Simulation summary

r²SCAN predicts that rhombohedral CaNi₄O₈ (space group R3̄m, No. 166) (+0.5% (0001) biaxial strain) has a perpendicular strain ε⊥ along the (0001) normal of -0.334 %.

r²SCAN predicts that hexagonal Ti₂RhPtGa₂ (space group P6̄m2, No. 187) (+2.4% (0001) biaxial strain) has a perpendicular strain ε⊥ along the (0001) normal of -2.221 %.

r2SCAN+D3(BJ) predicts that ZrTi2Se6 (space group R-3) (+1.5% biaxial strain in the (0001) plane) has a perpendicular strain ε⊥ along the (0001) normal of -0.854 %.

r²SCAN gives trigonal Hg₃Zn₅S₅Se₃ (space group P3m1, No. 156) (+2.4% (0001) biaxial strain) a perpendicular strain ε⊥ along the (0001) normal of -1.651 %.

r²SCAN gives Ge6SiC (space group P3m1) (+1.5% biaxial strain in the (0001) plane) a perpendicular strain ε⊥ along the (0001) normal of -0.445 %.

r²SCAN gives trigonal Ba₃SrNb₂O₉ (space group P3̄m1, No. 164) (-2.4% (0001) biaxial strain) a perpendicular strain ε⊥ along the (0001) normal of 2.909 %.

PBEsol predicts that rhombohedral MgZnO₂ (space group R3m, No. 160) (+1% (0001) biaxial strain) has a perpendicular strain ε⊥ along the (0001) normal of -0.747 %.

r²SCAN gives rhombohedral Li₃NbS₃Te (space group R3m, No. 160) (+2% (0001) biaxial strain) a perpendicular strain ε⊥ along the (0001) normal of -2.173 %.

r²SCAN gives SnC (space group P3m1) (+2.4% biaxial strain in the (0001) plane) a perpendicular strain ε⊥ along the (0001) normal of -0.802 %.

r²SCAN predicts that trigonal Sc₂C (discandium carbide) (space group P3̄m1, No. 164) (-0.5% (0001) biaxial strain) has a perpendicular strain ε⊥ along the (0001) normal of 0.084 %.

r²SCAN predicts that trigonal In₂AlN₃ (space group P3̄m1, No. 164) (+0.8% (0001) biaxial strain) has a perpendicular strain ε⊥ along the (0001) normal of -0.340 %.

r2SCAN+D3(BJ) predicts that Hf3S3Se2Te (space group P3m1) (+0.75% biaxial strain in the (0001) plane) has a perpendicular strain ε⊥ along the (0001) normal of -0.351 %.

r²SCAN gives hexagonal W₂N (ditungsten nitride) (space group P6₃/mmc, No. 194) (+1.6% (0001) biaxial strain) a perpendicular strain ε⊥ along the (0001) normal of -0.905 %.